{"compound": "HfTe2", "space_group": "P-3m1, no. 164", "method": "vdW-DF-cx", "remark": "without LO-TO splitting", "highest zone-center phonon frequency [cm-1]": 183}
{"compound": "Li12ReMoN8", "space_group": "P-4m2", "method": "PET-OMat-S (machine-learned potential)", "bulk modulus [GPa]": 78}
{"compound": "Pb7S6Se", "space_group": "R3m, no. 160", "method": "DFT-LDA", "remark": "doubtful: it relaxed to a cell whose proportions differ from the given one's by over 8%", "volume [Å³/atom]": 31.4}
{"compound": "Cu2Al3", "space_group": "Immm, no. 71", "system": "+0.8% uniaxial strain along [100]", "method": "GGA-PBEsol", "longest distance from Al to its first shell of neighbours [Å]": 2.852, "mean transverse strain [%]": -0.323}
{"compound": "Ba3Rh2CrO9", "space_group": "P63/mmc", "method": "PBE+U", "formation energy [eV/atom]": -2.26}
{"compound": "PbSi5C3Ge3", "space_group": "P3m1, no. 156", "method": "GFN1-xTB (tight binding)", "density of states within about 0.4 eV of the Fermi level [states/eV per atom]": 0.111}
{"compound": "Cs2RbTaSe8", "space_group": "I-42m, no. 121", "method": "MACE-MPA-0 (machine-learned potential)", "remark": "doubtful: it relaxed to a cell whose proportions differ from the given one's by over 8%", "volume [Å³/atom]": 35.9}
{"compound": "Ba2Sc2MnO6", "space_group": "I4/mmm", "method": "rSCAN", "remark": "doubtful", "density of states within about 0.4 eV of the Fermi level [states/eV per atom]": 0.192, "spin polarisation near the Fermi level [%]": -27.89}